At the r2SCAN level, a Mg–W defect pair (Mg_Hf–W_Hf) in monoclinic HfO2 (P21/c, monoclinic) (net charge 0 e) (remark: such values missed their lab check) shows an initial-state O 1s core-level binding energy shift relative to the pristine crystal for an atom 1.2 Å from the defect center of 0.53 eV, an initial-state O 1s core-level binding energy shift relative to the pristine crystal for an atom 1.4 Å from the defect center of 1.09 eV, an initial-state O 1s core-level binding energy shift relative to the pristine crystal for an atom 2.4 Å from the defect center of 1.27 eV, an initial-state O 1s core-level binding energy shift relative to the pristine crystal for an atom 2.5 Å from the defect center of -0.61 eV, an O 1s binding energy shift from the defect-free crystal in the initial-state approximation, for one atom 2.7 Å from the defect centre (lower value of 2 site types at this distance) of -0.31 eV and an O 1s BE(defective) − BE(pristine), initial state only, single atom, higher-valued of 2 kinds of site at 2.7 Å from the defect centre of 0.16 eV.